Calculated properties

Within BEEF-vdW, V₃Co₂ (C2/c) (using the Mn₃Co₂ cell parameters) is found to have a density of states within about 0.2 eV of the Fermi level of 1.153 states/eV per atom.
C₄H₄N₈ (P2₁/c) (at a pressure of 6 GPa) was studied in HSE06+D3(BJ), where its electron effective mass equals 1.24 m_e.
MgTaPtAu (P4mm) was studied in r2SCAN+rVV10, where its density of states within about 0.2 eV of the Fermi level equals 0.524 states/eV per atom and its mean Fermi velocity equals 5.650 10⁵ m/s.
Ga₃AlPBi₃ (Pmm2) was studied in r2SCAN+SOC, where its formation energy equals -0.07 eV/atom.
MoSn₂O₆ (P4₂/mnm) was studied in DFT-r2SCAN, where its magnetic moment equals 0.22 μB/atom.
In4SiS4 (Cc) was studied in DFT-HSE06, where its computed smallest direct gap equals 0.976 eV.
Within DFT (LDA), Pu₂Pt₂Ge (P4/mbm) (remark: not the ground state) is found to have a formation energy of -0.72 eV/atom.
chalcopyrite-type CuPN₂ ((100) biaxial strain, ε = -0.8%) was studied in DFT-PBEsol, where its volume equals 9.5 Å³/atom.